Simulation summary

1. BaSi4O9 (space group P321), at 300 K: r²SCAN lattice contribution to the thermal conductivity along a within one grain of size 100 nm 2.5 W m⁻¹ K⁻¹, b-axis lattice thermal conductivity of a single 100 nm grain 2.5 W m⁻¹ K⁻¹, lattice thermal conductivity along the c axis within a single 100 nm grain 8.9 W m⁻¹ K⁻¹
2. Ba2Mg2CuP3 (barium magnesium copper phosphide) (space group P63/mmc), 600 K: r²SCAN lattice contribution to the thermal conductivity along a within one grain of size 100 nm 1.4 W m⁻¹ K⁻¹, b-axis lattice thermal conductivity of a single 100 nm grain 1.4 W m⁻¹ K⁻¹, lattice thermal conductivity along the c axis within a single 100 nm grain 0.72 W m⁻¹ K⁻¹
3. SrMnGe (strontium manganese germanide) (space group P4/nmm), 600 K: r2SCAN+rVV10 lattice contribution to the thermal conductivity along a within one grain of size 100 nm 3.0 W m⁻¹ K⁻¹, b-axis lattice thermal conductivity of a single 100 nm grain 3.0 W m⁻¹ K⁻¹, lattice thermal conductivity along the c axis within a single 100 nm grain 1.6 W m⁻¹ K⁻¹
4. SmF3 (space group Pnma), at 600 K: r²SCAN lattice contribution to the thermal conductivity along a within one grain of size 100 nm 2.2 W m⁻¹ K⁻¹, b-axis lattice thermal conductivity of a single 100 nm grain 2.2 W m⁻¹ K⁻¹, lattice thermal conductivity along the c axis within a single 100 nm grain 1.8 W m⁻¹ K⁻¹
5. baddeleyite-type TiO2 (space group P21/c), 600 K: r²SCAN lattice contribution to the thermal conductivity along a within one grain of size 100 nm 4.4 W m⁻¹ K⁻¹, b-axis lattice thermal conductivity of a single 100 nm grain 4.8 W m⁻¹ K⁻¹, lattice thermal conductivity along the c axis within a single 100 nm grain 4.6 W m⁻¹ K⁻¹
6. GaCrSe3 (gallium chromium selenide) (space group Cmc21), 600 K: r2SCAN+rVV10 lattice contribution to the thermal conductivity along a within one grain of size 100 nm 5.9 W m⁻¹ K⁻¹, b-axis lattice thermal conductivity of a single 100 nm grain 0.36 W m⁻¹ K⁻¹, lattice thermal conductivity along the c axis within a single 100 nm grain 3.7 W m⁻¹ K⁻¹
7. Ga2SeS2 (space group Imm2), 300 K: r²SCAN lattice contribution to the thermal conductivity along a within one grain of size 100 nm 11 W m⁻¹ K⁻¹, b-axis lattice thermal conductivity of a single 100 nm grain 4.2 W m⁻¹ K⁻¹, lattice thermal conductivity along the c axis within a single 100 nm grain 3.2 W m⁻¹ K⁻¹
8. orthoferrite SmFeO3 (space group Pnma), at 600 K: r2SCAN+U lattice contribution to the thermal conductivity along a within one grain of size 100 nm 2.4 W m⁻¹ K⁻¹, b-axis lattice thermal conductivity of a single 100 nm grain 2.7 W m⁻¹ K⁻¹, lattice thermal conductivity along the c axis within a single 100 nm grain 2.5 W m⁻¹ K⁻¹
9. celsian (Al2BaSi2O8), 300 K: r²SCAN lattice contribution to the thermal conductivity along a within one grain of size 100 nm 1.9 W m⁻¹ K⁻¹, b-axis lattice thermal conductivity of a single 100 nm grain 1.5 W m⁻¹ K⁻¹, lattice thermal conductivity along the c axis within a single 100 nm grain 1.7 W m⁻¹ K⁻¹
10. ZnK2Si2O6 (space group C2221), 600 K: r²SCAN lattice contribution to the thermal conductivity along a within one grain of size 100 nm 0.81 W m⁻¹ K⁻¹, b-axis lattice thermal conductivity of a single 100 nm grain 0.88 W m⁻¹ K⁻¹, lattice thermal conductivity along the c axis within a single 100 nm grain 1.4 W m⁻¹ K⁻¹
11. W2ZnLa2Ba2O12 (space group R-3), 300 K: r²SCAN lattice contribution to the thermal conductivity along a within one grain of size 100 nm 2.1 W m⁻¹ K⁻¹, b-axis lattice thermal conductivity of a single 100 nm grain 2.1 W m⁻¹ K⁻¹, lattice thermal conductivity along the c axis within a single 100 nm grain 1.4 W m⁻¹ K⁻¹
12. ZrSeS (space group P21/m), 300 K: r2SCAN+rVV10 lattice contribution to the thermal conductivity along a within one grain of size 100 nm 6.1 W m⁻¹ K⁻¹, b-axis lattice thermal conductivity of a single 100 nm grain 6.7 W m⁻¹ K⁻¹, lattice thermal conductivity along the c axis within a single 100 nm grain 1.1 W m⁻¹ K⁻¹
13. Ba2Hf3S8 (barium hafnium sulfide) (space group C2/m), 300 K: r2SCAN+rVV10 lattice contribution to the thermal conductivity along a within one grain of size 100 nm 1.5 W m⁻¹ K⁻¹, b-axis lattice thermal conductivity of a single 100 nm grain 1.7 W m⁻¹ K⁻¹, lattice thermal conductivity along the c axis within a single 100 nm grain 2.1 W m⁻¹ K⁻¹
14. Y2NiCoO6 (space group P21/c), at 300 K: r2SCAN+U lattice contribution to the thermal conductivity along a within one grain of size 100 nm 4.8 W m⁻¹ K⁻¹, b-axis lattice thermal conductivity of a single 100 nm grain 4.8 W m⁻¹ K⁻¹, lattice thermal conductivity along the c axis within a single 100 nm grain 5.4 W m⁻¹ K⁻¹
15. Mn2SiP4O14 (space group C2/c), 600 K: r2SCAN+U lattice contribution to the thermal conductivity along a within one grain of size 100 nm 1.5 W m⁻¹ K⁻¹, b-axis lattice thermal conductivity of a single 100 nm grain 1.3 W m⁻¹ K⁻¹, lattice thermal conductivity along the c axis within a single 100 nm grain 1.8 W m⁻¹ K⁻¹
16. Mn11Pd21 intermetallic (space group P4/mmm), 300 K: r²SCAN (remark: metallic, and in good metals electrons carry most of the heat; the lattice part leaves out scattering by electrons, so may be too high) lattice contribution to the thermal conductivity along a within one grain of size 100 nm 3.1 W m⁻¹ K⁻¹, b-axis lattice thermal conductivity of a single 100 nm grain 3.1 W m⁻¹ K⁻¹, lattice thermal conductivity along the c axis within a single 100 nm grain 3.6 W m⁻¹ K⁻¹
17. ReO3F (space group P2/c), at 300 K: r2SCAN+rVV10 lattice contribution to the thermal conductivity along a within one grain of size 100 nm 2.9 W m⁻¹ K⁻¹, b-axis lattice thermal conductivity of a single 100 nm grain 0.78 W m⁻¹ K⁻¹, lattice thermal conductivity along the c axis within a single 100 nm grain 0.76 W m⁻¹ K⁻¹
18. orthorhombic TiSmO3, 300 K: r2SCAN+U lattice contribution to the thermal conductivity along a within one grain of size 100 nm 4.0 W m⁻¹ K⁻¹, b-axis lattice thermal conductivity of a single 100 nm grain 4.5 W m⁻¹ K⁻¹, lattice thermal conductivity along the c axis within a single 100 nm grain 3.9 W m⁻¹ K⁻¹
19. InBr3 (indium bromide) (space group C2/m), 600 K: r2SCAN+rVV10 lattice contribution to the thermal conductivity along a within one grain of size 100 nm 0.89 W m⁻¹ K⁻¹, b-axis lattice thermal conductivity of a single 100 nm grain 0.86 W m⁻¹ K⁻¹, lattice thermal conductivity along the c axis within a single 100 nm grain 0.34 W m⁻¹ K⁻¹
20. AuInSe2 (gold indium selenide) (space group I-42m), 300 K: r2SCAN+rVV10 lattice contribution to the thermal conductivity along a within one grain of size 100 nm 2.3 W m⁻¹ K⁻¹, b-axis lattice thermal conductivity of a single 100 nm grain 2.3 W m⁻¹ K⁻¹, lattice thermal conductivity along the c axis within a single 100 nm grain 0.57 W m⁻¹ K⁻¹
21. MnCr2S4 (space group C2/m), at 600 K: r²SCAN lattice contribution to the thermal conductivity along a within one grain of size 100 nm 1.5 W m⁻¹ K⁻¹, b-axis lattice thermal conductivity of a single 100 nm grain 3.5 W m⁻¹ K⁻¹, lattice thermal conductivity along the c axis within a single 100 nm grain 2.1 W m⁻¹ K⁻¹
22. Ba2ScGaSe5 (space group Cmc21), at 300 K: r2SCAN+rVV10 lattice contribution to the thermal conductivity along a within one grain of size 100 nm 2.7 W m⁻¹ K⁻¹, b-axis lattice thermal conductivity of a single 100 nm grain 0.65 W m⁻¹ K⁻¹, lattice thermal conductivity along the c axis within a single 100 nm grain 0.96 W m⁻¹ K⁻¹
23. Ba2P7I (space group P21/m), 300 K: r2SCAN+rVV10 lattice contribution to the thermal conductivity along a within one grain of size 100 nm 1.1 W m⁻¹ K⁻¹, b-axis lattice thermal conductivity of a single 100 nm grain 1.1 W m⁻¹ K⁻¹, lattice thermal conductivity along the c axis within a single 100 nm grain 1.0 W m⁻¹ K⁻¹
24. La2P3N7 (space group C2/c), 300 K: r²SCAN lattice contribution to the thermal conductivity along a within one grain of size 100 nm 8.8 W m⁻¹ K⁻¹, b-axis lattice thermal conductivity of a single 100 nm grain 4.6 W m⁻¹ K⁻¹, lattice thermal conductivity along the c axis within a single 100 nm grain 9.7 W m⁻¹ K⁻¹
25. CaFe3O5 (calcium iron oxide) (space group Cmcm), 300 K: r2SCAN+U lattice contribution to the thermal conductivity along a within one grain of size 100 nm 6.0 W m⁻¹ K⁻¹, b-axis lattice thermal conductivity of a single 100 nm grain 3.8 W m⁻¹ K⁻¹, lattice thermal conductivity along the c axis within a single 100 nm grain 3.4 W m⁻¹ K⁻¹
26. Y2MnCrO6 (space group P21/c), at 600 K: r2SCAN+U lattice contribution to the thermal conductivity along a within one grain of size 100 nm 3.1 W m⁻¹ K⁻¹, b-axis lattice thermal conductivity of a single 100 nm grain 3.1 W m⁻¹ K⁻¹, lattice thermal conductivity along the c axis within a single 100 nm grain 3.1 W m⁻¹ K⁻¹
27. CuGeON (space group Pmc21), 600 K: r²SCAN lattice contribution to the thermal conductivity along a within one grain of size 100 nm 8.0 W m⁻¹ K⁻¹, b-axis lattice thermal conductivity of a single 100 nm grain 5.5 W m⁻¹ K⁻¹, lattice thermal conductivity along the c axis within a single 100 nm grain 7.6 W m⁻¹ K⁻¹
28. AlCrS3 (aluminum chromium sulfide) (space group Pnma), 600 K: r²SCAN lattice contribution to the thermal conductivity along a within one grain of size 100 nm 2.5 W m⁻¹ K⁻¹, b-axis lattice thermal conductivity of a single 100 nm grain 14 W m⁻¹ K⁻¹, lattice thermal conductivity along the c axis within a single 100 nm grain 2.8 W m⁻¹ K⁻¹
29. MgGaAlTe2Se2 (space group P1), at 600 K: r2SCAN+rVV10 lattice contribution to the thermal conductivity along a within one grain of size 100 nm 1.6 W m⁻¹ K⁻¹, b-axis lattice thermal conductivity of a single 100 nm grain 1.6 W m⁻¹ K⁻¹, lattice thermal conductivity along the c axis within a single 100 nm grain 2.1 W m⁻¹ K⁻¹
30. Ba2MgS3 (barium magnesium sulfide) (space group Pnma), 600 K: r2SCAN+rVV10 lattice contribution to the thermal conductivity along a within one grain of size 100 nm 0.91 W m⁻¹ K⁻¹, b-axis lattice thermal conductivity of a single 100 nm grain 1.4 W m⁻¹ K⁻¹, lattice thermal conductivity along the c axis within a single 100 nm grain 0.73 W m⁻¹ K⁻¹
31. Sr2H3I (space group P-3m1), 300 K: r²SCAN lattice contribution to the thermal conductivity along a within one grain of size 100 nm 1.8 W m⁻¹ K⁻¹, b-axis lattice thermal conductivity of a single 100 nm grain 1.8 W m⁻¹ K⁻¹, lattice thermal conductivity along the c axis within a single 100 nm grain 1.6 W m⁻¹ K⁻¹
32. CaTi2O5 (space group Pbam), at 300 K: r²SCAN lattice contribution to the thermal conductivity along a within one grain of size 100 nm 1.9 W m⁻¹ K⁻¹, b-axis lattice thermal conductivity of a single 100 nm grain 3.6 W m⁻¹ K⁻¹, lattice thermal conductivity along the c axis within a single 100 nm grain 3.0 W m⁻¹ K⁻¹